Relaxed structures from a DFT study of Ir on Si's site at the Lomer edge dislocation in Si (Fd-3m)

They can include metastable forms and reference structures, such as a clean host or a free molecule. Learned potentials proposed many of the starting structures, and made any amorphous part.

The defect in the dipole's cell (IrSi559, charge +1), relaxed in r2SCAN:
560
Lattice="19.118 -19.3038 -1.9265 19.1181 19.3038 1.9234 0 0 15.3992" pbc="T T T"
Si 19.194 -17.249 -0.002
Si 21.211 -15.866 -0.002
Si 17.385 -15.842 -0.002
Si 15.891 -11.679 -0.002
Si 19.624 -11.74 -0.002
Si 23.466 -11.734 -0.002
Si 12.12 -11.561 -0.005
Si 25.447 -10.371 -0.002
Si 10.193 -10.291 -0.002
Si 14.045 -10.296 -0.004
Si 17.781 -10.317 -0.002
Si 21.548 -10.346 -0.002
Si 8.271 -6.469 0.001
Si 12.112 -6.471 0
Si 15.823 -6.308 -0.001
Si 19.529 -6.192 0
Si 23.396 -6.168 -0.001
Si 27.353 -6.04 -0.001
Si 31.278 -6.042 -0.001
Si 10.192 -5.236 0
Si 6.488 -5.02 0
Si 13.896 -5.021 0
Si 17.577 -4.813 -0.002
Si 21.396 -4.806 -0.001
Si 25.291 -4.746 -0.002
Si 33.337 -4.743 -0.002
Si 29.317 -4.581 0
Si 9.001 -1.242 -0.001
Si 11.383 -1.243 0
Si 5.407 -0.764 0
Si 14.975 -0.763 -0.002
Si 1.535 -0.708 -0.001
Si 18.849 -0.703 -0.006
Si 35.897 -0.667 -0.004
Si 22.716 -0.644 -0.038
Si 26.68 -0.584 0.01
Si 31.955 -0.547 -0.003
Si 18.846 -18.592 1.923
Si 17.577 -14.486 1.923
Si 21.392 -14.496 1.923
Si 19.528 -13.106 1.923
Si 23.393 -13.135 1.923
Si 15.825 -12.991 1.924
Si 10.19 -9.012 1.925
Si 14.046 -9.011 1.922
Si 17.781 -8.981 1.925
Si 21.549 -8.955 1.923
Si 25.448 -8.936 1.923
Si 29.313 -8.931 1.923
Si 8.26 -7.745 1.925
Si 12.124 -7.747 1.924
Si 15.891 -7.622 1.923
Si 19.627 -7.559 1.924
Si 23.469 -7.57 1.923
Si 27.376 -7.487 1.923
Si 10.193 -3.99 1.925
Si 6.582 -3.719 1.925
Si 13.804 -3.72 1.925
Si 17.39 -3.455 1.921
Si 21.224 -3.415 1.909
Si 25.172 -3.345 1.922
Si 33.464 -3.344 1.922
Si 29.327 -3.124 1.928
Si 8.504 -2.475 1.924
Si 11.882 -2.475 1.925
Si 4.984 -2.096 1.925
Si 15.401 -2.095 1.923
Si 19.201 -2.044 1.919
Si 23.081 -2 1.913
Si 35.567 -2.02 1.922
Si 27.079 -1.919 1.937
Si 31.569 -1.897 1.924
Si 7.936 1.896 1.924
Si 12.447 1.895 1.924
Si 3.934 2.022 1.925
Si 16.449 2.021 1.923
Si 20.307 2.054 1.922
Si 24.099 2.096 1.893
Si 34.517 2.099 1.921
Si 27.622 2.471 1.925
Si 30.997 2.478 1.922
Si 10.191 3.11 1.924
Si 6.04 3.343 1.924
Si 14.343 3.342 1.924
Si 18.291 3.437 1.923
Si 22.12 3.458 1.918
Si 25.702 3.715 1.926
Si 32.921 3.722 1.92
Si 29.307 3.99 1.922
Si 8.256 7.482 1.924
Si 12.131 7.48 1.924
Si 16.037 7.568 1.925
Si 19.881 7.561 1.925
Si 23.608 7.632 1.93
Si 27.374 7.753 1.929
Si 10.193 8.924 1.924
Si 14.057 8.931 1.924
Si 17.954 8.954 1.923
Si 21.717 8.989 1.924
Si 25.453 9.016 1.923
Si 23.679 12.997 1.924
Si 16.112 13.134 1.924
Si 19.974 13.11 1.924
Si 18.11 14.498 1.924
Si 21.925 14.49 1.924
Si 19.197 -17.249 3.848
Si 21.213 -15.866 3.848
Si 17.388 -15.842 3.848
Si 15.893 -11.678 3.85
Si 19.626 -11.739 3.848
Si 23.466 -11.733 3.848
Si 12.124 -11.558 3.849
Si 25.447 -10.37 3.848
Si 10.193 -10.294 3.85
Si 14.048 -10.293 3.849
Si 21.549 -10.345 3.848
Si 8.272 -6.469 3.849
Si 12.112 -6.473 3.85
Si 15.825 -6.308 3.848
Si 19.535 -6.181 3.843
Si 23.397 -6.165 3.847
Si 27.353 -6.039 3.848
Si 31.28 -6.043 3.85
Si 10.193 -5.236 3.849
Si 6.489 -5.02 3.849
Si 13.897 -5.022 3.85
Si 17.578 -4.81 3.847
Si 21.405 -4.789 3.841
Si 25.291 -4.742 3.848
Si 33.338 -4.742 3.847
Si 9.002 -1.242 3.849
Si 11.383 -1.243 3.85
Si 5.408 -0.764 3.85
Si 14.975 -0.763 3.848
Si 1.538 -0.708 3.849
Si 18.848 -0.707 3.847
Si 22.725 -0.66 3.843
Si 35.902 -0.667 3.847
Si 26.673 -0.553 3.846
Si 31.963 -0.546 3.847
Si 7.543 0.546 3.849
Si 12.841 0.546 3.849
Si 3.601 0.669 3.85
Si 16.784 0.67 3.848
Si 20.659 0.713 3.847
Si 24.542 0.76 3.839
Si 34.095 0.766 3.847
Si 28.125 1.24 3.849
Si 30.506 1.244 3.847
Si 10.192 4.571 3.849
Si 6.167 4.741 3.849
Si 14.217 4.739 3.849
Si 18.111 4.805 3.849
Si 21.928 4.812 3.847
Si 25.605 5.022 3.849
Si 33.016 5.024 3.846
Si 29.311 5.237 3.847
Si 8.23 6.034 3.849
Si 12.155 6.033 3.849
Si 16.109 6.165 3.849
Si 19.976 6.192 3.848
Si 23.678 6.309 3.847
Si 27.39 6.47 3.847
Si 31.232 6.471 3.846
Si 17.956 10.345 3.849
Si 14.059 10.365 3.85
Si 16.037 11.731 3.849
Si 19.875 11.743 3.849
Si 23.61 11.684 3.848
Si 22.115 15.846 3.848
Si 18.29 15.869 3.848
Si 20.305 17.253 3.848
Si 17.783 -10.315 3.851
Si 29.319 -4.583 3.851
Si 21.721 10.323 3.85
Si 25.453 10.297 3.85
Si 12.132 11.815 3.85
Si 18.846 -18.592 5.773
Si 17.577 -14.486 5.773
Si 21.392 -14.496 5.773
Si 19.528 -13.107 5.773
Si 23.393 -13.136 5.773
Si 15.825 -12.992 5.774
Si 10.19 -9.012 5.774
Si 14.048 -9.01 5.775
Si 17.787 -8.973 5.773
Si 21.55 -8.952 5.773
Si 25.448 -8.934 5.773
Si 29.313 -8.93 5.773
Si 8.261 -7.745 5.774
Si 12.125 -7.747 5.775
Si 15.893 -7.619 5.774
Si 23.469 -7.567 5.773
Si 19.634 -7.547 5.773
Si 27.376 -7.486 5.773
Si 10.193 -3.99 5.774
Si 6.582 -3.719 5.774
Si 13.804 -3.72 5.774
Si 17.388 -3.455 5.773
Si 21.22 -3.425 5.773
Si 25.168 -3.343 5.772
Si 33.465 -3.345 5.772
Si 29.32 -3.117 5.772
Si 8.504 -2.475 5.774
Si 11.881 -2.476 5.775
Si 4.984 -2.097 5.775
Si 15.401 -2.095 5.773
Si 19.199 -2.048 5.773
Si 23.068 -2.015 5.773
Si 35.568 -2.02 5.772
Si 27.066 -1.901 5.772
Si 31.57 -1.897 5.772
Si 7.936 1.896 5.774
Si 12.447 1.895 5.774
Si 3.935 2.022 5.774
Si 16.449 2.021 5.774
Si 20.308 2.053 5.773
Si 24.109 2.101 5.773
Si 34.521 2.099 5.771
Si 27.624 2.475 5.772
Si 31.004 2.479 5.772
Si 10.191 3.11 5.774
Si 6.041 3.343 5.774
Si 14.342 3.342 5.774
Si 18.291 3.436 5.774
Si 22.12 3.457 5.773
Si 25.705 3.722 5.772
Si 32.925 3.723 5.772
Si 29.313 3.99 5.772
Si 8.256 7.482 5.774
Si 12.13 7.48 5.774
Si 16.037 7.567 5.774
Si 19.879 7.56 5.774
Si 23.61 7.622 5.773
Si 27.377 7.746 5.772
Si 10.193 8.923 5.774
Si 14.057 8.93 5.774
Si 17.954 8.954 5.774
Si 21.721 8.984 5.773
Si 25.454 9.009 5.773
Si 23.678 12.997 5.773
Si 16.112 13.135 5.774
Si 19.974 13.111 5.773
Si 18.11 14.499 5.773
Si 21.925 14.49 5.773
Si 19.195 -17.249 7.698
Si 21.211 -15.866 7.698
Si 17.386 -15.842 7.698
Si 15.892 -11.677 7.697
Si 19.625 -11.739 7.698
Si 23.466 -11.733 7.697
Si 12.12 -11.561 7.701
Si 25.447 -10.37 7.697
Si 10.194 -10.29 7.701
Si 14.045 -10.295 7.7
Si 17.783 -10.314 7.696
Si 21.548 -10.345 7.697
Si 8.272 -6.469 7.699
Si 12.114 -6.469 7.699
Si 15.827 -6.306 7.699
Si 19.536 -6.18 7.702
Si 23.397 -6.164 7.698
Si 27.354 -6.038 7.697
Si 31.28 -6.043 7.696
Si 10.193 -5.236 7.699
Si 6.489 -5.02 7.699
Si 13.898 -5.02 7.699
Si 17.58 -4.809 7.699
Si 21.406 -4.789 7.704
Si 25.291 -4.742 7.697
Si 33.337 -4.742 7.697
Si 29.319 -4.582 7.694
Si 9.001 -1.242 7.699
Si 11.383 -1.243 7.7
Si 5.408 -0.764 7.7
Si 14.975 -0.763 7.699
Si 1.538 -0.709 7.699
Si 18.848 -0.707 7.7
Si 22.725 -0.659 7.703
Si 35.902 -0.667 7.697
Si 26.673 -0.553 7.698
Si 31.963 -0.547 7.696
Si 7.543 0.546 7.699
Si 12.841 0.546 7.699
Si 3.601 0.669 7.699
Si 16.784 0.669 7.699
Si 20.659 0.713 7.7
Si 24.542 0.761 7.706
Si 34.095 0.766 7.696
Si 28.125 1.24 7.694
Si 30.507 1.244 7.696
Si 10.192 4.571 7.699
Si 6.167 4.74 7.699
Si 14.217 4.738 7.699
Si 18.111 4.805 7.699
Si 21.928 4.812 7.699
Si 25.605 5.022 7.695
Si 33.015 5.023 7.698
Si 29.311 5.236 7.697
Si 8.23 6.034 7.699
Si 12.155 6.033 7.699
Si 16.109 6.165 7.699
Si 19.976 6.192 7.699
Si 23.679 6.309 7.698
Si 27.391 6.47 7.698
Si 31.232 6.471 7.698
Si 17.955 10.346 7.698
Si 21.721 10.323 7.696
Si 25.454 10.298 7.695
Si 14.06 10.364 7.699
Si 16.037 11.732 7.699
Si 19.875 11.743 7.698
Si 23.61 11.684 7.697
Si 12.134 11.813 7.699
Si 22.116 15.846 7.698
Si 18.291 15.869 7.698
Si 20.306 17.252 7.698
Si 18.842 -18.593 9.623
Si 17.573 -14.486 9.623
Si 21.389 -14.496 9.623
Si 19.526 -13.107 9.623
Si 23.392 -13.136 9.622
Si 15.823 -12.99 9.623
Si 10.192 -9.008 9.623
Si 14.048 -9.008 9.623
Si 17.782 -8.98 9.622
Si 21.55 -8.954 9.622
Si 25.448 -8.936 9.622
Si 29.313 -8.93 9.622
Si 8.261 -7.743 9.624
Si 12.125 -7.744 9.623
Si 15.893 -7.62 9.623
Si 19.628 -7.558 9.621
Si 23.469 -7.57 9.622
Si 27.376 -7.487 9.622
Si 10.193 -3.99 9.624
Si 6.582 -3.719 9.624
Si 13.805 -3.719 9.624
Si 17.391 -3.454 9.625
Si 21.226 -3.414 9.637
Si 25.172 -3.345 9.623
Si 33.465 -3.345 9.622
Si 29.327 -3.124 9.617
Si 8.504 -2.476 9.624
Si 11.882 -2.476 9.625
Si 4.984 -2.097 9.624
Si 15.402 -2.095 9.624
Si 19.202 -2.044 9.628
Si 23.082 -1.998 9.633
Si 35.567 -2.02 9.622
Si 27.079 -1.918 9.608
Si 31.569 -1.898 9.62
Si 7.936 1.895 9.624
Si 12.447 1.895 9.624
Si 3.934 2.022 9.624
Si 16.45 2.021 9.625
Si 20.308 2.054 9.626
Si 34.518 2.098 9.621
Si 27.622 2.47 9.618
Si 30.998 2.478 9.622
Si 10.191 3.11 9.624
Si 6.04 3.343 9.624
Si 14.343 3.342 9.624
Si 18.291 3.437 9.625
Si 22.121 3.458 9.629
Si 25.704 3.715 9.618
Si 32.921 3.722 9.623
Si 29.307 3.989 9.621
Si 8.256 7.482 9.624
Si 12.131 7.48 9.624
Si 16.038 7.567 9.624
Si 19.88 7.561 9.622
Si 23.608 7.632 9.615
Si 27.374 7.754 9.615
Si 10.193 8.923 9.624
Si 14.057 8.931 9.624
Si 17.954 8.955 9.624
Si 21.717 8.989 9.622
Si 25.453 9.016 9.622
Si 23.679 12.998 9.622
Si 16.112 13.135 9.624
Si 19.975 13.111 9.623
Si 18.11 14.499 9.623
Si 21.925 14.49 9.623
Si 24.1 2.097 9.652
Si 19.181 -17.248 11.548
Si 21.203 -15.866 11.547
Si 17.367 -15.841 11.547
Si 15.893 -11.677 11.548
Si 19.625 -11.739 11.547
Si 23.466 -11.733 11.547
Si 12.123 -11.556 11.548
Si 25.447 -10.37 11.547
Si 10.195 -10.286 11.549
Si 14.048 -10.292 11.548
Si 17.783 -10.316 11.547
Si 21.549 -10.345 11.547
Si 8.271 -6.469 11.549
Si 12.113 -6.47 11.549
Si 15.824 -6.308 11.548
Si 19.529 -6.191 11.545
Si 23.397 -6.168 11.546
Si 27.353 -6.04 11.546
Si 31.279 -6.042 11.547
Si 10.192 -5.236 11.549
Si 6.488 -5.02 11.549
Si 13.897 -5.021 11.549
Si 17.578 -4.813 11.548
Si 21.396 -4.806 11.546
Si 25.291 -4.745 11.546
Si 33.337 -4.743 11.547
Si 29.317 -4.581 11.545
Si 9.001 -1.243 11.549
Si 11.383 -1.243 11.55
Si 5.407 -0.764 11.55
Si 14.975 -0.763 11.549
Si 1.535 -0.708 11.55
Si 35.898 -0.667 11.547
Si 26.681 -0.584 11.535
Si 31.956 -0.547 11.547
Si 7.542 0.546 11.549
Si 12.841 0.546 11.549
Si 3.599 0.669 11.549
Si 16.785 0.669 11.55
Si 34.088 0.765 11.545
Si 28.116 1.22 11.531
Si 30.495 1.242 11.545
Si 10.192 4.571 11.549
Si 6.166 4.741 11.549
Si 14.219 4.739 11.549
Si 18.112 4.809 11.549
Si 25.598 5.049 11.516
Si 33.012 5.026 11.546
Si 29.3 5.233 11.547
Si 8.229 6.034 11.549
Si 12.155 6.033 11.549
Si 16.109 6.167 11.549
Si 23.667 6.325 11.546
Si 27.395 6.488 11.548
Si 17.956 10.346 11.548
Si 21.721 10.325 11.547
Si 25.454 10.301 11.546
Si 14.059 10.366 11.548
Si 16.037 11.732 11.548
Si 19.876 11.744 11.548
Si 23.61 11.686 11.547
Si 12.132 11.816 11.548
Si 22.115 15.846 11.548
Si 18.29 15.869 11.549
Si 20.306 17.252 11.548
Si 18.849 -0.702 11.553
Si 22.717 -0.643 11.585
Si 20.66 0.721 11.556
Si 24.569 0.752 11.595
Si 21.934 4.815 11.55
Si 19.975 6.196 11.55
Si 31.225 6.468 11.551
Si 18.842 -18.592 13.473
Si 17.572 -14.486 13.472
Si 21.389 -14.496 13.472
Si 19.526 -13.107 13.472
Si 23.392 -13.136 13.472
Si 15.822 -12.991 13.472
Si 10.192 -9.008 13.474
Si 14.048 -9.009 13.473
Si 17.783 -8.98 13.473
Si 21.55 -8.955 13.472
Si 25.449 -8.936 13.472
Si 29.313 -8.93 13.472
Si 8.261 -7.743 13.474
Si 12.125 -7.744 13.474
Si 15.893 -7.621 13.473
Si 19.629 -7.558 13.472
Si 23.469 -7.57 13.472
Si 27.376 -7.487 13.472
Si 10.192 -3.991 13.474
Si 6.581 -3.719 13.474
Si 13.802 -3.721 13.474
Si 17.386 -3.457 13.473
Si 21.211 -3.441 13.472
Si 25.17 -3.35 13.472
Si 33.463 -3.346 13.472
Si 29.322 -3.124 13.472
Si 8.503 -2.476 13.474
Si 11.88 -2.476 13.474
Si 4.983 -2.097 13.475
Si 15.399 -2.097 13.474
Si 19.198 -2.051 13.473
Si 23.058 -2.038 13.473
Si 35.566 -2.021 13.472
Si 27.073 -1.915 13.472
Si 31.566 -1.9 13.472
Si 7.935 1.896 13.474
Si 12.453 1.896 13.474
Si 3.929 2.022 13.474
Si 16.466 2.024 13.474
Si 20.353 2.078 13.474
Ir 24.183 2.101 13.473
Si 34.489 2.101 13.471
Si 27.557 2.4 13.471
Si 30.949 2.488 13.471
Si 10.193 3.111 13.474
Si 6.038 3.343 13.474
Si 14.351 3.343 13.474
Si 18.308 3.445 13.474
Si 22.218 3.444 13.472
Si 32.886 3.728 13.471
Si 25.667 3.775 13.471
Si 29.225 3.984 13.471
Si 8.256 7.482 13.474
Si 12.131 7.481 13.474
Si 16.038 7.569 13.474
Si 19.881 7.563 13.473
Si 23.611 7.634 13.472
Si 27.376 7.759 13.472
Si 10.194 8.924 13.474
Si 14.057 8.932 13.474
Si 17.954 8.956 13.473
Si 21.72 8.991 13.472
Si 25.453 9.02 13.472
Si 23.679 12.998 13.472
Si 16.112 13.135 13.474
Si 19.974 13.111 13.473
Si 18.11 14.498 13.473
Si 21.925 14.49 13.473
Si 7.542 0.546 15.399
Si 12.841 0.546 15.399
Si 3.599 0.669 15.399
Si 16.785 0.669 15.398
Si 20.66 0.721 15.391
Si 24.568 0.748 15.35
Si 34.088 0.765 15.397
Si 28.115 1.22 15.411
Si 30.494 1.242 15.397
Si 10.192 4.571 15.399
Si 6.166 4.741 15.398
Si 14.219 4.739 15.399
Si 18.113 4.809 15.399
Si 21.935 4.813 15.395
Si 25.598 5.048 15.427
Si 33.011 5.025 15.396
Si 29.299 5.233 15.395
Si 8.229 6.034 15.398
Si 12.155 6.033 15.398
Si 16.109 6.168 15.398
Si 19.975 6.195 15.395
Si 23.666 6.325 15.398
Si 27.394 6.487 15.396
Si 31.224 6.467 15.39
Si 17.956 10.346 15.399
Si 21.721 10.325 15.398
Si 25.454 10.301 15.399
Si 14.059 10.366 15.399
Si 16.037 11.732 15.399
Si 19.876 11.744 15.398
Si 23.61 11.686 15.398
Si 12.132 11.816 15.399
Si 22.115 15.845 15.398
Si 18.289 15.868 15.398
Si 20.305 17.252 15.398
